Relaxed structures from a DFT study of interstitial Ni at the threading edge (a-type) dislocation in GaN (P63mc)

They can include metastable forms and reference structures, such as a clean host or a free molecule. Learned potentials proposed many of the starting structures, and made any amorphous part.

The defect in the dipole's cell (Ga340N340Ni, charge +1, net moment 1 μB), relaxed in r2SCAN:
681
Lattice="27.1054 0 -0.0001 1.511 27.6512 -0.0001 0 0 10.3674" pbc="T T T"
Ga 19.521 1.55 -0.001
Ga 22.86 1.602 -0.001
Ga 26.253 1.763 0
Ga 17.974 9.803 0
Ga 21.074 9.77 0.002
Ga 24.165 9.848 0.002
Ga 27.197 10.04 0.001
Ga 19.519 12.54 0.003
Ga 22.58 12.564 0.005
Ga 16.488 12.678 0
Ga 25.596 12.753 0.003
Ga 1.448 13.052 -0.001
Ga 21.037 15.265 0.001
Ga 18.027 15.393 0.003
Ga 24.042 15.444 0.009
Ga 26.995 15.759 0.004
Ga 2.904 15.97 0.002
Ga 9.043 16.012 -0.001
Ga 5.972 16.053 -0.001
Ga 19.578 18.046 0.014
Ga 22.479 18.068 0.033
Ga 25.375 18.474 0.009
Ga 13.667 18.604 -0.001
Ga 1.301 18.684 0.007
Ga 10.608 18.748 0
Ga 4.39 18.796 0.003
Ga 7.506 18.816 0
Ga 23.526 21.192 0.024
Ga 15.434 21.314 0
Ga 26.627 21.359 0.01
Ga 2.703 21.5 0.003
Ga 9.102 21.549 -0.001
Ga 5.904 21.565 0
Ga 21.04 23.664 0.024
Ga 17.478 23.934 0.004
Ga 24.592 23.952 0.012
Ga 14.11 24.1 -0.001
Ga 27.98 24.124 0.005
Ga 4.211 24.257 0.001
Ga 7.505 24.296 -0.001
Ga 19.344 26.484 0.001
Ga 22.723 26.488 0.003
Ga 15.925 26.678 0.001
Ga 26.156 26.682 0.004
Ga 2.454 26.857 0.002
Ga 12.541 26.853 -0.001
Ni 20.946 20.467 0.453
N 5.212 7.797 1.949
N 6.78 7.808 1.949
N 17.977 9.813 1.945
N 21.077 9.778 1.945
N 24.17 9.857 1.945
N 14.906 9.951 1.945
N 11.878 10.144 1.942
N 27.21 10.053 1.943
N 3.035 10.376 1.922
N 8.943 10.418 1.921
N 5.988 10.65 1.897
N 19.525 12.557 1.938
N 22.574 12.58 1.939
N 16.501 12.699 1.941
N 25.583 12.773 1.942
N 13.508 12.914 1.942
N 1.436 13.066 1.937
N 10.533 13.135 1.935
N 4.438 13.293 1.928
N 7.527 13.314 1.927
N 21.038 15.284 1.922
N 18.042 15.418 1.935
N 24.027 15.468 1.941
N 15.08 15.682 1.942
N 26.977 15.781 1.945
N 12.085 15.88 1.94
N 2.889 15.99 1.94
N 9.057 16.032 1.938
N 5.971 16.069 1.938
N 19.571 18.079 1.934
N 22.492 18.105 1.946
N 16.686 18.434 1.937
N 25.374 18.496 1.949
N 13.675 18.623 1.942
N 1.296 18.698 1.948
N 4.389 18.804 1.946
N 7.51 18.824 1.945
N 10.617 18.76 1.943
N 18.564 21.149 1.937
N 19.521 1.525 1.965
N 16.193 1.583 1.964
N 22.857 1.571 1.965
N 12.816 1.748 1.963
N 26.252 1.73 1.964
N 2.562 1.917 1.966
N 9.42 1.931 1.965
N 5.995 2.094 1.972
N 17.882 4.275 1.958
N 21.164 4.261 1.959
N 24.471 4.334 1.96
N 14.588 4.369 1.959
N 0.73 4.497 1.962
N 11.242 4.536 1.962
N 4.168 4.711 1.97
N 7.818 4.729 1.97
N 19.524 7.007 1.953
N 22.732 7.029 1.953
N 16.324 7.071 1.952
N 25.954 7.144 1.953
N 13.121 7.21 1.953
N 2.092 7.361 1.951
N 9.893 7.413 1.95
N 23.533 21.182 1.974
N 15.46 21.307 1.954
N 26.622 21.351 1.963
N 2.701 21.493 1.955
N 9.107 21.545 1.952
N 12.296 21.456 1.951
N 5.905 21.559 1.953
N 21.035 23.623 1.994
N 17.497 23.886 1.969
N 24.58 23.909 1.975
N 14.12 24.071 1.959
N 27.974 24.093 1.965
N 4.207 24.234 1.961
N 10.8 24.22 1.959
N 7.507 24.278 1.959
N 19.349 26.452 1.972
N 22.717 26.453 1.974
N 15.934 26.639 1.965
N 26.149 26.642 1.968
N 2.45 26.823 1.965
N 12.548 26.822 1.962
N 5.833 26.977 1.965
N 9.177 26.977 1.965
Ga 19.846 19.878 2.539
Ga 22.21 19.93 2.5
Ga 17.85 0.671 2.591
Ga 21.193 0.671 2.592
Ga 14.468 0.832 2.592
Ga 24.59 0.831 2.594
Ga 0.893 1.01 2.594
Ga 11.08 1.012 2.592
Ga 4.31 1.18 2.59
Ga 7.678 1.181 2.589
Ga 16.217 3.436 2.59
Ga 19.52 3.378 2.591
Ga 22.83 3.422 2.591
Ga 12.88 3.591 2.59
Ga 26.187 3.569 2.592
Ga 2.484 3.757 2.595
Ga 9.497 3.774 2.594
Ga 5.995 3.973 2.595
Ga 17.908 6.119 2.591
Ga 21.135 6.104 2.591
Ga 14.686 6.214 2.589
Ga 24.373 6.175 2.591
Ga 0.529 6.333 2.59
Ga 11.448 6.378 2.588
Ga 3.819 6.534 2.591
Ga 8.174 6.555 2.591
Ga 19.519 8.844 2.594
Ga 16.401 8.912 2.593
Ga 22.65 8.865 2.594
Ga 25.758 8.978 2.595
Ga 13.322 9.053 2.593
Ga 1.702 9.185 2.596
Ga 10.29 9.245 2.593
Ga 4.611 9.553 2.587
Ga 7.378 9.57 2.586
Ga 17.977 11.641 2.594
Ga 21.058 11.602 2.595
Ga 24.134 11.685 2.596
Ga 14.94 11.791 2.592
Ga 27.156 11.891 2.593
Ga 11.943 11.993 2.59
Ga 3.01 12.195 2.591
Ga 8.972 12.238 2.589
Ga 5.989 12.405 2.589
Ga 19.509 14.366 2.593
Ga 22.579 14.388 2.595
Ga 16.488 14.526 2.592
Ga 25.592 14.598 2.596
Ga 13.516 14.759 2.589
Ga 1.445 14.894 2.593
Ga 10.525 14.965 2.589
Ga 4.45 15.095 2.593
Ga 7.507 15.117 2.591
Ga 21.042 17.06 2.592
Ga 18.032 17.225 2.594
Ga 24.039 17.277 2.606
Ga 15.112 17.525 2.588
Ga 26.956 17.614 2.596
Ga 12.103 17.715 2.589
Ga 2.874 17.81 2.595
Ga 5.956 17.889 2.592
Ga 9.048 17.854 2.591
Ga 16.931 20.254 2.595
Ga 25.147 20.31 2.619
Ga 1.154 20.521 2.598
Ga 13.825 20.454 2.59
Ga 4.324 20.631 2.592
Ga 10.676 20.59 2.589
Ga 7.504 20.652 2.59
Ga 19.144 22.927 2.589
Ga 22.939 22.944 2.605
Ga 15.738 23.131 2.585
Ga 26.345 23.168 2.593
Ga 2.579 23.321 2.591
Ga 12.417 23.288 2.587
Ga 5.87 23.392 2.59
Ga 9.138 23.379 2.588
Ga 21.033 25.544 2.592
Ga 17.59 25.726 2.593
Ga 24.484 25.742 2.598
Ga 14.194 25.907 2.59
Ga 27.898 25.924 2.595
Ga 4.174 26.073 2.591
Ga 7.506 26.121 2.59
Ga 10.83 26.062 2.589
N 17.913 6.124 4.544
N 21.128 6.111 4.545
N 14.711 6.214 4.542
N 24.348 6.181 4.543
N 0.447 6.325 4.539
N 11.534 6.365 4.539
N 3.561 6.492 4.519
N 8.438 6.512 4.519
N 19.516 8.841 4.538
N 16.404 8.903 4.537
N 22.643 8.861 4.538
N 13.341 9.039 4.535
N 25.741 8.968 4.535
N 1.662 9.167 4.53
N 10.333 9.223 4.53
N 4.539 9.539 4.499
N 7.453 9.555 4.499
N 17.968 11.63 4.533
N 21.057 11.594 4.534
N 24.14 11.673 4.534
N 14.937 11.779 4.534
N 27.158 11.88 4.534
N 11.941 11.975 4.533
N 3.004 12.192 4.522
N 8.978 12.233 4.521
N 5.989 12.37 4.509
N 19.501 14.35 4.525
N 22.588 14.371 4.527
N 16.489 14.523 4.531
N 25.592 14.597 4.535
N 13.513 14.744 4.534
N 1.447 14.888 4.532
N 10.52 14.956 4.53
N 4.455 15.081 4.527
N 7.5 15.101 4.526
N 21.043 17.014 4.508
N 18.075 17.242 4.521
N 23.997 17.292 4.535
N 15.14 17.516 4.534
N 26.929 17.611 4.54
N 12.113 17.706 4.536
N 2.862 17.804 4.538
N 9.046 17.846 4.535
N 5.951 17.883 4.535
N 20.238 19.864 4.502
N 21.82 19.88 4.491
N 17.117 20.25 4.546
N 13.888 20.45 4.546
N 4.302 20.634 4.546
N 10.694 20.589 4.544
N 7.502 20.655 4.544
N 9.141 23.39 4.549
N 17.847 0.691 4.559
N 21.196 0.692 4.56
N 14.47 0.852 4.555
N 24.587 0.855 4.557
N 0.889 1.036 4.557
N 11.083 1.033 4.556
N 4.314 1.211 4.561
N 7.674 1.211 4.56
N 19.52 3.391 4.552
N 22.828 3.439 4.552
N 16.219 3.451 4.551
N 12.889 3.604 4.551
N 26.177 3.587 4.552
N 2.47 3.771 4.559
N 9.512 3.784 4.558
N 5.995 4.032 4.571
N 24.953 20.304 4.569
N 28.195 20.521 4.553
N 19.199 22.937 4.561
N 22.87 22.956 4.576
N 15.77 23.134 4.552
N 26.311 23.176 4.559
N 2.564 23.335 4.554
N 12.43 23.297 4.55
N 5.865 23.404 4.551
N 21.033 25.569 4.571
N 17.599 25.741 4.56
N 24.473 25.757 4.565
N 14.201 25.924 4.555
N 27.889 25.946 4.558
N 4.174 26.097 4.557
N 7.505 26.14 4.554
N 10.829 26.083 4.555
Ga 4.885 7.715 5.083
Ga 7.111 7.731 5.084
Ga 16.188 1.612 5.182
Ga 19.521 1.551 5.183
Ga 22.861 1.602 5.184
Ga 12.817 1.773 5.181
Ga 26.251 1.759 5.184
Ga 2.558 1.942 5.183
Ga 9.424 1.953 5.181
Ga 5.995 2.129 5.179
Ga 17.882 4.29 5.18
Ga 21.162 4.278 5.181
Ga 14.592 4.384 5.178
Ga 24.465 4.353 5.18
Ga 0.711 4.512 5.177
Ga 11.262 4.547 5.175
Ga 4.122 4.739 5.183
Ga 7.866 4.757 5.183
Ga 19.522 7.01 5.181
Ga 22.719 7.033 5.181
Ga 16.334 7.072 5.179
Ga 25.91 7.145 5.179
Ga 13.167 7.208 5.176
Ga 1.946 7.353 5.178
Ga 10.042 7.401 5.177
Ga 17.973 9.803 5.184
Ga 21.074 9.769 5.185
Ga 24.166 9.848 5.186
Ga 14.909 9.939 5.182
Ga 27.195 10.043 5.184
Ga 11.894 10.128 5.181
Ga 3.013 10.374 5.178
Ga 8.968 10.415 5.176
Ga 5.99 10.574 5.165
Ga 19.518 12.538 5.187
Ga 22.581 12.56 5.188
Ga 16.493 12.686 5.183
Ga 25.591 12.761 5.186
Ga 13.498 12.893 5.181
Ga 1.446 13.055 5.183
Ga 10.525 13.122 5.18
Ga 4.453 13.264 5.181
Ga 7.514 13.285 5.18
Ga 21.039 15.248 5.193
Ga 18.047 15.411 5.184
Ga 24.023 15.46 5.19
Ga 15.072 15.66 5.182
Ga 26.987 15.765 5.188
Ga 12.075 15.861 5.183
Ga 2.9 15.972 5.186
Ga 9.045 16.013 5.183
Ga 5.97 16.054 5.183
Ga 19.641 18.083 5.168
Ga 22.421 18.117 5.177
Ga 16.718 18.411 5.188
Ga 25.344 18.474 5.202
Ga 13.689 18.604 5.184
Ga 1.282 18.683 5.191
Ga 10.617 18.747 5.184
Ga 4.383 18.796 5.187
Ga 7.506 18.816 5.184
Ga 18.822 21.124 5.174
Ga 23.231 21.14 5.19
Ga 15.547 21.297 5.171
Ga 26.528 21.345 5.185
Ga 2.671 21.496 5.186
Ga 9.111 21.547 5.182
Ga 12.322 21.454 5.18
Ga 5.897 21.563 5.184
Ga 21.034 23.698 5.198
Ga 17.509 23.903 5.185
Ga 24.564 23.922 5.195
Ga 14.127 24.087 5.182
Ga 27.964 24.111 5.187
Ga 10.799 24.236 5.181
Ga 4.205 24.252 5.184
Ga 7.506 24.293 5.182
Ga 19.344 26.491 5.185
Ga 22.722 26.493 5.188
Ga 15.932 26.667 5.184
Ga 26.149 26.672 5.188
Ga 12.546 26.847 5.182
Ga 2.45 26.852 5.185
Ga 5.837 27.003 5.182
Ga 9.173 27.001 5.181
N 19.521 1.524 7.148
N 16.194 1.583 7.148
N 22.856 1.57 7.15
N 12.817 1.748 7.146
N 26.251 1.728 7.148
N 2.561 1.916 7.149
N 9.42 1.93 7.149
N 17.883 4.274 7.142
N 21.164 4.261 7.142
N 24.471 4.333 7.144
N 14.588 4.369 7.143
N 0.73 4.497 7.146
N 11.242 4.536 7.145
N 19.524 7.007 7.136
N 22.732 7.029 7.137
N 16.324 7.072 7.136
N 25.953 7.144 7.137
N 13.122 7.211 7.137
N 2.091 7.362 7.134
N 9.893 7.413 7.134
N 5.211 7.797 7.132
N 6.78 7.808 7.132
N 17.977 9.814 7.129
N 21.077 9.778 7.129
N 24.169 9.858 7.129
N 14.907 9.952 7.129
N 11.878 10.144 7.126
N 27.209 10.054 7.126
N 3.034 10.377 7.106
N 8.943 10.419 7.105
N 5.988 10.651 7.081
N 19.525 12.559 7.122
N 22.573 12.581 7.123
N 16.503 12.703 7.124
N 25.58 12.777 7.125
N 13.509 12.915 7.126
N 1.435 13.068 7.121
N 10.533 13.136 7.119
N 4.437 13.294 7.112
N 7.526 13.314 7.111
N 21.037 15.287 7.115
N 18.048 15.427 7.116
N 24.017 15.477 7.121
N 15.082 15.684 7.126
N 26.973 15.784 7.129
N 12.086 15.88 7.124
N 2.886 15.991 7.124
N 9.057 16.032 7.122
N 5.97 16.07 7.122
N 19.586 18.098 7.081
N 22.467 18.138 7.099
N 16.692 18.437 7.125
N 25.363 18.497 7.137
N 13.679 18.623 7.125
N 1.288 18.698 7.131
N 4.386 18.804 7.129
N 7.509 18.824 7.128
N 10.618 18.76 7.127
N 18.623 21.138 7.101
N 23.414 21.152 7.126
N 15.47 21.312 7.117
N 26.596 21.354 7.13
N 2.691 21.492 7.135
N 9.108 21.545 7.133
N 12.299 21.456 7.13
N 5.902 21.558 7.135
N 17.499 23.879 7.149
N 14.121 24.071 7.142
N 27.97 24.09 7.147
N 4.206 24.233 7.144
N 10.8 24.22 7.142
N 7.506 24.278 7.142
N 15.935 26.637 7.148
N 2.448 26.822 7.148
N 12.548 26.822 7.145
N 5.833 26.976 7.149
N 9.177 26.976 7.148
N 5.994 2.094 7.155
N 4.168 4.711 7.154
N 7.818 4.729 7.154
N 21.029 23.619 7.18
N 24.57 23.892 7.158
N 19.35 26.45 7.157
N 22.714 26.45 7.159
N 26.146 26.637 7.151
Ga 17.85 0.67 7.775
Ga 21.193 0.668 7.777
Ga 14.468 0.831 7.774
Ga 24.589 0.828 7.777
Ga 0.892 1.009 7.777
Ga 11.08 1.012 7.775
Ga 4.31 1.18 7.774
Ga 7.678 1.181 7.773
Ga 16.218 3.436 7.774
Ga 19.52 3.377 7.775
Ga 22.83 3.421 7.775
Ga 12.88 3.591 7.773
Ga 26.186 3.568 7.775
Ga 2.484 3.757 7.779
Ga 9.497 3.774 7.778
Ga 5.995 3.973 7.779
Ga 17.908 6.119 7.775
Ga 21.135 6.104 7.775
Ga 14.686 6.214 7.773
Ga 24.373 6.175 7.775
Ga 0.529 6.333 7.773
Ga 11.448 6.378 7.772
Ga 3.819 6.534 7.774
Ga 8.174 6.556 7.774
Ga 19.519 8.844 7.777
Ga 16.401 8.912 7.777
Ga 22.65 8.865 7.778
Ga 25.758 8.979 7.779
Ga 13.322 9.054 7.776
Ga 1.701 9.186 7.779
Ga 10.29 9.245 7.777
Ga 4.611 9.553 7.771
Ga 7.378 9.57 7.77
Ga 17.977 11.642 7.778
Ga 21.057 11.602 7.779
Ga 24.133 11.686 7.78
Ga 14.942 11.793 7.775
Ga 27.154 11.894 7.776
Ga 11.944 11.994 7.773
Ga 3.009 12.196 7.774
Ga 8.972 12.239 7.772
Ga 5.988 12.405 7.773
Ga 19.507 14.366 7.779
Ga 22.579 14.388 7.782
Ga 16.491 14.531 7.774
Ga 25.587 14.604 7.778
Ga 13.518 14.76 7.773
Ga 1.442 14.896 7.777
Ga 10.526 14.966 7.773
Ga 4.449 15.096 7.777
Ga 7.507 15.117 7.775
Ga 21.036 17.066 7.771
Ga 18.042 17.234 7.772
Ga 24.022 17.283 7.781
Ga 15.114 17.526 7.774
Ga 26.95 17.616 7.784
Ga 12.104 17.716 7.773
Ga 2.87 17.812 7.778
Ga 5.955 17.889 7.775
Ga 9.048 17.854 7.774
Ga 19.814 19.855 7.777
Ga 22.224 19.883 7.838
Ga 16.932 20.265 7.754
Ga 25.122 20.318 7.769
Ga 1.142 20.522 7.772
Ga 13.828 20.456 7.763
Ga 4.319 20.631 7.773
Ga 10.677 20.59 7.769
Ga 7.503 20.652 7.772
Ga 19.14 22.924 7.782
Ga 22.926 22.94 7.795
Ga 15.736 23.132 7.768
Ga 26.343 23.169 7.779
Ga 2.577 23.32 7.774
Ga 12.416 23.287 7.769
Ga 5.869 23.391 7.773
Ga 9.138 23.379 7.771
Ga 21.031 25.537 7.78
Ga 17.59 25.723 7.771
Ga 24.481 25.735 7.776
Ga 14.194 25.907 7.772
Ga 27.897 25.923 7.777
Ga 4.174 26.073 7.774
Ga 7.505 26.12 7.773
Ga 10.83 26.062 7.772
N 17.849 0.687 9.743
N 21.194 0.688 9.744
N 14.467 0.859 9.738
N 24.589 0.861 9.739
N 0.891 1.04 9.74
N 11.081 1.038 9.739
N 4.314 1.214 9.744
N 7.673 1.213 9.743
N 16.219 3.45 9.735
N 19.52 3.39 9.736
N 22.827 3.439 9.736
N 12.888 3.607 9.734
N 26.177 3.59 9.735
N 2.47 3.772 9.742
N 9.511 3.786 9.742
N 17.913 6.123 9.728
N 21.128 6.111 9.728
N 14.711 6.214 9.726
N 24.347 6.181 9.727
N 0.447 6.326 9.723
N 11.533 6.365 9.722
N 3.561 6.492 9.703
N 8.438 6.513 9.703
N 19.517 8.841 9.722
N 16.404 8.903 9.72
N 22.643 8.862 9.721
N 13.34 9.037 9.718
N 25.74 8.968 9.719
N 1.663 9.166 9.713
N 10.332 9.222 9.713
N 4.539 9.538 9.682
N 7.453 9.555 9.682
N 17.969 11.63 9.717
N 21.057 11.596 9.717
N 24.139 11.674 9.718
N 14.933 11.773 9.716
N 27.162 11.875 9.716
N 11.939 11.973 9.716
N 3.006 12.19 9.705
N 8.978 12.232 9.704
N 5.99 12.369 9.692
N 19.5 14.355 9.71
N 22.588 14.379 9.713
N 16.475 14.508 9.711
N 25.606 14.583 9.716
N 13.505 14.739 9.717
N 1.454 14.883 9.715
N 10.517 14.953 9.713
N 4.458 15.078 9.71
N 7.499 15.1 9.709
N 21.038 17.055 9.692
N 18.028 17.209 9.699
N 24.039 17.261 9.708
N 15.109 17.506 9.717
N 26.954 17.602 9.724
N 12.098 17.702 9.718
N 2.874 17.801 9.72
N 9.041 17.844 9.718
N 5.954 17.881 9.718
N 19.698 19.833 9.675
N 16.907 20.258 9.708
N 25.138 20.317 9.721
N 1.149 20.521 9.728
N 13.819 20.451 9.722
N 4.32 20.633 9.727
N 10.672 20.589 9.724
N 7.5 20.654 9.726
N 19.128 22.942 9.749
N 15.741 23.145 9.739
N 26.338 23.187 9.747
N 2.575 23.339 9.738
N 12.417 23.302 9.734
N 5.868 23.406 9.734
N 9.137 23.392 9.733
N 17.588 25.758 9.739
N 24.484 25.774 9.743
N 14.194 25.934 9.737
N 27.896 25.955 9.741
N 4.176 26.102 9.74
N 7.505 26.143 9.737
N 10.826 26.087 9.738
N 5.995 4.033 9.755
N 22.303 19.873 9.766
N 22.933 22.963 9.763
N 21.032 25.544 9.758
Ga 4.885 7.714 10.267
Ga 7.111 7.73 10.268
Ga 5.99 10.573 10.348
Ga 18.505 21.171 10.343
Ga 16.189 1.611 10.365
Ga 12.815 1.777 10.365
Ga 2.559 1.944 10.366
Ga 9.423 1.955 10.365
Ga 5.995 2.13 10.363
Ga 17.883 4.29 10.364
Ga 21.162 4.278 10.365
Ga 14.593 4.384 10.361
Ga 24.465 4.353 10.363
Ga 0.712 4.513 10.36
Ga 11.261 4.548 10.359
Ga 4.123 4.74 10.366
Ga 7.865 4.758 10.366
Ga 19.522 7.01 10.365
Ga 22.719 7.033 10.365
Ga 16.335 7.072 10.363
Ga 25.91 7.144 10.362
Ga 13.166 7.207 10.36
Ga 1.946 7.352 10.362
Ga 10.042 7.401 10.36
Ga 14.908 9.936 10.366
Ga 11.894 10.127 10.365
Ga 3.014 10.373 10.361
Ga 8.968 10.414 10.36
Ga 13.496 12.889 10.364
Ga 10.524 13.12 10.364
Ga 4.454 13.262 10.364
Ga 7.514 13.283 10.364
Ga 15.062 15.653 10.365
Ga 12.07 15.859 10.366
Ga 16.679 18.407 10.363
Ga 12.285 21.46 10.366
Ga 10.793 24.241 10.365
Ga 5.838 27.006 10.366
Ga 9.171 27.004 10.365
